First-principles data

Q: What does PBEsol give for the hexagonal LuPtP (11-20) surface in P-6m2 (slab thickness = 4.1 Å)?
A: The surface energy is 1.7 J/m².

Task: estimate the rigid-ion Morse (force field) result for the NiAs-type BaO (11-20) surface in P63/mmc (slab thickness = 15.0 Å).
Answer: surface energy 1.0 J/m²

Task: estimate the r2SCAN result for the tetragonal NaAlSe2 (110) surface in I-42d (slab thickness = 11.7 Å).
Answer: surface energy 0.5 J/m²

Q: What does HISS give for the rhombohedral La2Pd6P (0001) surface in R-3m (slab thickness = 11.3 Å) (remark: doubtful: it includes the strain energy of another functional's geometry)?
A: The surface energy is 0.9 J/m².

Q: What does LDA give for the orthorhombic BaSn2Te3 (110) surface in Pmc21 (slab thickness = 4.1 Å) (remark: doubtful: it includes the strain energy of another functional's geometry)?
A: The surface energy is 0.4 J/m².

Task: estimate the MACE-MPA-0 (machine-learned potential) result for the rhombohedral Cr2Pd2C (10-11) surface in R-3m (slab thickness = 9.6 Å).
Answer: surface energy 1.8 J/m²

Q: What does HSE06 give for the rhombohedral VTa2NbC4 (11-20) surface in R-3m (slab thickness = 4.6 Å) (remark: doubtful: it includes the strain energy of another functional's geometry)?
A: The surface energy is 3.6 J/m².

Task: estimate the r2SCAN result for the tetragonal YPt3As (100) surface in I4mm (slab thickness = 8.0 Å).
Answer: surface energy 1.4 J/m²

Q: What does r2SCAN+D3(BJ)+SOC give for the orthorhombic La5RuSn2 (010) surface in Pbam (slab thickness = 6.2 Å) (remark: doubtful: it includes the strain energy of another functional's geometry)?
A: The surface energy is 1.0 J/m².

Task: estimate the PET-OMat-S (machine-learned potential) result for the tetragonal WMo4Si3 (101) surface in I4/mcm (slab thickness = 10.9 Å).
Answer: surface energy 2.3 J/m²

Task: estimate the rMS-RPBEl result for the (10-11) surface of MnNiSe3 in R-3 (10.1 Å film) (remark: doubtful: it includes the strain energy of another functional's geometry).
Answer: surface energy 0.5 J/m²

Task: estimate the optB88-vdW result for the tetragonal YRh2Zn4 (100) surface in P42/mnm (slab thickness = 11.0 Å) (remark: doubtful: it includes the strain energy of another functional's geometry).
Answer: surface energy 1.6 J/m²

Q: What does PET-OMat-S (machine-learned potential) give for the orthorhombic WAs2 (010) surface in Cmc21 (slab thickness = 17.6 Å)?
A: The surface energy is 0.9 J/m².

Q: What does r2SCAN+D3(BJ) give for the monoclinic CdSiPAs (010) surface in Cc (slab thickness = 8.1 Å) (remark: doubtful: it includes the strain energy of another functional's geometry)?
A: The surface energy is 0.9 J/m².

Task: estimate the SG4 result for the hexagonal Ti4Al3 (0001) surface in P63/m (slab thickness = 4.5 Å) (remark: doubtful: it includes the strain energy of another functional's geometry).
Answer: surface energy 2.0 J/m²

Q: What does HSE06 give for the (11-20) surface of KPbP in P63mc (6.2 Å film)?
A: The surface energy is 0.4 J/m².